{"compound": "Zn2Sb(BO3)3", "space_group": "C2/c", "method": "r²SCAN+rVV10", "DOS effective mass of electrons m_de [mₑ]": 0.67, "m*_DOS,h [mₑ]": 10.56, "minimum energy separation to the next conduction band for states near the CBM [eV]": 0.70, "electron effective mass in the lightest direction [mₑ]": 0.54, "largest principal value of the conduction-band effective mass tensor [mₑ]": 1.11, "energy separation between the CBM and the opposite-spin conduction band edge [eV]": 0.00}
{"compound": "Sb2As2OSe2S3", "space_group": "P21", "method": "r²SCAN+D4", "mass density [g/cm³]": 4.48, "energy above the lowest-energy combination of other phases [meV/atom]": 35}